Computed values

low-density a-InGaZnO4 model with ρ = 4.75 g·cm⁻³, In atom (neighbours O at 2.10, 2.11, 2.14, 2.21 and 2.38 Å; nearest metal Zn at 2.75 Å; 5.88 Å from the defect) at an O vacancy holding one H (charge 0; as H on metal; the missing O was bonded to 2 In and 1 Ga; nearest metals Ga at 1.6 Å, In at 2.3 Å, In at 3.2 Å, Ga at 3.3 Å and In at 3.6 Å)
functional: HSE06 on r²SCAN geometries
remark: a learned potential made the glass; this form is never the stable one in HSE06
local s spin magnetization inside the PAW sphere: 0.004 electrons
p contribution to the atom's net spin in its projector augmented-wave (PAW) sphere: 0.003 electrons
net spin of d character in the atom's projector augmented-wave sphere: 0.001 electrons

amorphous Ga2O3 (a-Ga2O3), Ga atom (neighbours O at 1.88, 1.90, 1.90 and 1.99 Å; nearest metal Ga at 2.76 Å; 2.0 Å from the defect) at an O vacancy (charge +1; the missing O was bonded to 3 Ga; nearest metals Ga at 1.7 Å, Ga at 2.0 Å, Ga at 2.8 Å, Ga at 3.1 Å and Ga at 3.4 Å)
functional: LAK on r²SCAN geometries
remark: a learned potential made the glass; it may ionize in a larger cell; this form is never the stable one in HSE06
local s spin magnetization inside the PAW sphere: 0.056 electrons
p contribution to the atom's net spin in its projector augmented-wave (PAW) sphere: 0.037 electrons
net spin of d character in the atom's projector augmented-wave sphere: 0.011 electrons

amorphous In-Ga-Zn oxide (In:Ga:Zn = 1:1:2), Zn atom (neighbours O at 1.96, 1.98, 2.03 and 2.03 Å; nearest metal Zn at 3.08 Å; 2.02 Å from the defect) at an O vacancy (charge +1; the missing O was bonded to 2 Ga and 1 Zn; nearest metals Ga at 1.5 Å, Ga at 1.8 Å, Zn at 2.0 Å, In at 3.2 Å and Zn at 3.2 Å)
functional: HSE06 on r²SCAN geometries
remark: a learned potential made the glass; the structure isn't a minimum in HSE06; this form is never the stable one in HSE06
local s spin magnetization inside the PAW sphere: -0.003 electrons
p contribution to the atom's net spin in its projector augmented-wave (PAW) sphere: -0.001 electrons
net spin of d character in the atom's projector augmented-wave sphere: 0.009 electrons

amorphous indium gallium oxide with an atomic In:Ga ratio of 1:5, Ga atom (neighbours O at 1.87, 1.88, 1.91, 1.91 and 2.09 Å; nearest metal Ga at 2.86 Å; 4.74 Å from the defect) at an O vacancy holding one H (charge 0; as H on metal; the missing O was bonded to 3 Ga; nearest metals Ga at 1.9 Å, Ga at 1.9 Å, Ga at 2.0 Å, Ga at 3.1 Å and Ga at 3.6 Å)
functional: r2SCAN meta-GGA
remark: a learned potential made the glass; this form is never the stable one in HSE06
local s spin magnetization inside the PAW sphere: 0.004 electrons
p contribution to the atom's net spin in its projector augmented-wave (PAW) sphere: 0.001 electrons
net spin of d character in the atom's projector augmented-wave sphere: 0.001 electrons